DFT results

an intermediate of the gas-phase ligand exchange Ir(hfac)(CO)2 + BH3 → IrH(CO)2 + BH2OC(CF3)(CHC(CF3)(O)) (singlet, with both the old and the new bonds; hfac: hexafluoroacetylacetonate) was studied in ωB97X-D3(BJ), where its scissile Ir–O bond distance equals 2.09 Å, its Mayer bond index of the Ir-O bond that the reaction cleaves equals 0.30, its scissile B–H bond distance equals 1.28 Å, its Mayer bond index of the B-H bond that the reaction cleaves equals 0.72, its r_Ir–H (bond formed during the reaction) equals 1.91 Å and its MBO of the Ir–H bond that forms in the reaction equals 0.25.